Computed values

* Al2 Ti1 [Cmmm, orthorhombic], 0.2 at.% excess Ti, with the a axis shorter than b: RPBE + dilute-defect thermodynamics (remark: the same calculation in r2SCAN missed its lab check on diffusion in compounds; a lower path may exist) Ea,eff for V_Ti-mediated diffusion along [001] at 300 °C (formation + migration) 4.96 eV, effective activation energy for divacancy-mediated diffusion along the c axis at 300 °C (formation + migration) 4.67 eV